Compound; Space group; Case; Functional; Result
RhSbP; P2_1/c; 300 K; r²SCAN; "lattice thermal conductivity along the a axis 25 W/m·K; κL,b 26 W/m·K; κ_lat (c axis) 25 W/m·K"
Sr7CaPd2O12; R32; 600 K; r²SCAN; "upper cut-off frequency enclosing 50% of the integrated spectral thermal conductivity κ(ω) 59 cm^-1; upper cut-off frequency enclosing 90% of the integrated spectral thermal conductivity κ(ω) 159 cm^-1"
Sr3Al2As4; C2/c; holes; HSE06+SOC; "thermoelectric power (TEP) at 600 K with doping of 1e+18 per cubic centimetre 486 μV K⁻¹; thermoelectric power (TEP) at 600 K with doping of 1e+19 per cubic centimetre 292 μV K⁻¹; thermoelectric power (TEP) at 600 K with doping of 1e+20 per cubic centimetre 125 μV K⁻¹; thermoelectric power (TEP) at 600 K with doping of 1e+21 per cubic centimetre 34 μV K⁻¹"
BiMgVO5; P2_1/c; 600 K; r²SCAN; "phononic part of the thermal conductivity 1.7 W/m·K; isotopically pure lattice thermal conductivity 1.7 W/m·K; phonon thermal conductivity for a grain size of 100 nm 1.4 W/m·K; lattice contribution to the thermal diffusivity 0.63 mm²/s; constant-volume heat capacity 2.73 MJ/(m³ K); anharmonic phonon linewidth as a percentage of phonon frequency (weighted by heat capacity) 6.4"